Computed values

Q: What does optB88-vdW//rev-vdW-DF2 give for cyclo-CH(O)CHCHCHCHCH adsorbed on Ru(10-11) (remark: the same calculation in rev-vdW-DF2 missed its lab check)?
A: The ΔEf (vs. H2O(g), CH4(g), H2(g)) is 4.22 eV.

Task: estimate the rev-vdW-DF2 result for the CH2CHC/Mo(110) adsorption system (remark: this method missed its lab check).
Answer: formation energy with CH4(g) and H2(g) as reference states 1.90 eV